crystal  case  method  remark  mean Br-Rh ICOHP (added Br bonded to 4 Rh) [eV]  mean Br-Rh bond order ICOBI (added Br bonded to 4 Rh)
bare Rh(100) following bromine adsorption, 0.9 × 10¹⁴ cm⁻² Br added  surface area of 1.15 nm² per cell  r²SCAN+rVV10  from a provisional projection; its electronic state is in doubt  -1.49  0.23